Computed values

With rigid-ion Morse (force field), we obtain for tetragonal rutile tin(IV) oxide (+1.5% (001) biaxial strain) an elastic strain energy of 6.708 meV atom⁻¹ and an average in-plane stress (σxx + σyy)/2 (tensile > 0) of 5.828 GPa.
With GGA-PBEsol, we obtain for HfSiC₂ [R3m] (+1% (0001) biaxial strain) an elastic strain energy of 2.440 meV atom⁻¹ and an average in-plane stress (σxx + σyy)/2 (tensile > 0) of 3.220 GPa.